Calculated properties

r²SCAN predicts that Sr2InGaO5 (space group Cmc21, No. 36) has a gap slope with pressure of 32.7 meV/GPa, a calculated gap slope with log volume of -3.46 eV, a calculated least direct gap slope with log volume of -3.87 eV and a hydrostatic bulk modulus of 106 GPa.